Calculated properties

## Sm2ZrS5 (Pnma)
r²SCAN results
remark: 4f levels left out
hull distance: 0.0 meV atom⁻¹
ρ: 5.43 g/cm3

## C16H10Cu3N7S3 (P1)
r2SCAN+rVV10 results
conduction-band density-of-states effective mass: 11 mₑ
effective density of states at the conduction band edge at 300 K: 9.8e+20 cm^-3
ΔE to next CB: 0.15 eV
effective mass (holes): 1.8 mₑ
valence band DOS mass: 3.1 mₑ
300 K effective density of valence-band states NV: 1.3e+20 cm^-3

## SrIn2SnO6 (R3)
r²SCAN results
energy offset between the first and second valence bands: 0.06 eV

## La2MgNi2 (Immm)
r²SCAN results
ΔHf: -0.2 eV/atom

## Sc2Cu2Ga (P4/mbm)
r²SCAN results
Vzz at the Sc nucleus: -2.46 ×10²¹ V/m²
asymmetry parameter η of the Sc EFG tensor: 0.75
modulus of the scandium nuclear quadrupole coupling e²Qq/h: 13.1 MHz
highest zero-field quadrupole resonance frequency of the Sc nuclei: 2.64 MHz
Vzz at the Cu nucleus: 3.37 ×10²¹ V/m²
asymmetry parameter η of the Cu EFG tensor: 0.81

## VOBr2 (Immm)
r2SCAN+U+rVV10 results
electron effective mass m* (in-plane): 0.31 mₑ
conduction-band density-of-states effective mass: 1.0 mₑ
effective density of states at the conduction band edge at 300 K: 2.5e+19 cm^-3
E(next same-spin CB) − E(lowest CB): 0.79 eV
energy distance to the bottom of the conduction band of opposite spin: 1.17 eV
effective mass (holes): 0.70 mₑ

## Na3GeSe3 (P21/c)
r2SCAN+rVV10 results
ΔHf: -1.0 eV/atom

## Tl3TbEr2Te6 (C2/m)
r2SCAN+rVV10 results
energy offset between the first and second valence bands: 0.91 eV

## Sc3Si5 (Fdd2)
r²SCAN results
Sc-3d N(EF) per eV per Sc atom: 0.56
Si-3p N(EF) per eV per Si atom: 0.15

## LaAgAsO (P4/nmm)
r²SCAN results
number of electrons in occupied 4s states per As atom: 1.7
As 4s-band center vs. EF (occupied states): -10.59 eV
number of electrons in occupied 4p states per As atom: 3.9
As 4p-band center vs. EF (occupied states): -2.17 eV
number of electrons in occupied 2p states per O atom: 4.7
O 2p-band center vs. EF (occupied states): -3.44 eV

## SrCdMn2F8 (Cmmm)
HSE results
computed direct gap Eg^dir: 4.39 eV

## Ti2VIr (Ama2)
r²SCAN results
net magnetic moment μ: 0.0 μB per atom

## Li3NdY2Se6 (C2/m)
r²SCAN results
electron effective mass: 0.46 mₑ

## MgHfCu2 (P4/mmm)
r²SCAN results
hafnium site moment: 0.15 μB

## C16H12N2NiO8S4 (P-1)
r2SCAN+rVV10 results
effective mass of electrons at an angle of 17° to [1−11]: 3.5 mₑ
effective mass of electrons at an angle of 16° to [1−1−1]: 7.9 mₑ
effective mass of electrons at an angle of 26° to [110]: 21 mₑ

## C4H18CaCl2O8 (C2/c)
r2SCAN+rVV10 results
bulk modulus: 22 GPa